Calculated properties

Calculations on a neutral Te vacancy (site 3 of 3) in ordered TiMoS2.5Te1.5 in P3m1 (36-atom supercell, referenced to the pure elements) with PET-OMat-S (machine-learned potential) (remark: doubtful: it includes the strain energy of another functional's geometry) yield a ΔEf of 2.11 eV. With PBEsol, we obtain for a Ru substitutional on In (site 1 of 2) in bixbyite indium sesquioxide (site fraction 1/16) a net spin magnetic moment per cell of 1.074 Bohr magnetons and a maximum local spin moment of 0.790 Bohr magnetons. With HISS, we obtain for TaAlB (100) in Cmcm (film 9.9 angstroms in thickness) a work function φ of 4.51 eV. With r²SCAN, we obtain for Hf3Al2 (100) in P42/mnm (film 15.0 angstroms in thickness) a mean distance to the closest neighbouring atom of 2.755 Å, an extent of the slab's atomic coordinates along the surface normal of 14.04 Å and a minimum interatomic distance of 2.592 Å. With PBEsol, we obtain for a neutral Nb antisite on the vanadium site in NbVC in C2/m (36-atom host supercell) a mean density of states in a window of roughly ±0.4 eV centred on EF of 0.596 states/eV per atom. Calculations on a neutral La vacancy in LaFeCoB2 in I-4m2 (25-atom cell) with r²SCAN yield an average outward breathing displacement of the defect's nearest neighbours of -0.007 Å and a maximum change in position of a host atom of 0.269 Å. With SOGGA11, we obtain for a neutral Ag vacancy in Ca2Pd3Ag in P63/mmc (36-atom host supercell) a mean density of states in a window of roughly ±0.4 eV centred on EF of 0.410 states/eV per atom. With AFQMC, we obtain for rock salt magnesium selenide an E_coh per atom of 3.586 eV per atom. When MgSe (phase not stated) is measured, the cohesive energy is 662 kJ/mol (heats of formation).